Computed values

## alpha-Al2O3, C_Al–Cl_O center, charge +1, spin 1/2, about C1 symmetry, nucleus: O with 1 C at 1.40 Å and 3 Al at 1.95 to 2.18 Å, 1.4 Å from the atom with the most spin
HSE06 results
net p spin on the atom (in its PAW sphere): 0.027 electrons

## monoclinic HfO2 (No. 14), La_Hf center, charge +2, spin 3/2, about C1 symmetry, nucleus: O with 3 Hf at 2.09 to 2.24 Å and 1 O at 2.31 Å, 8.01 Å from the atom with the most spin
HSE06 results
remark: a lower, rearranged state exists
net p spin on the atom (in its PAW sphere): 0.352 electrons

## beta-Ga2O3 (No. 12), Li_Ga–N_O center, charge +2, spin 1/2, on the Ga site with 4 O at a mean 1.84 Å and the O site with 3 Ga at a mean 1.87 Å, about C1 symmetry, nucleus: O with 1 N at 1.34 Å, 1 Li at 1.88 Å and 1 Ga at 2.15 Å, 1.34 Å from the atom with the most spin
HSE06 results
net p spin on the atom (in its PAW sphere): 0.145 electrons